Calculated properties

formula & symmetry & functional & incompressibility [GPa] \\
\hline
YIr₂Ge₂ & #129 & r2SCAN & 176 \\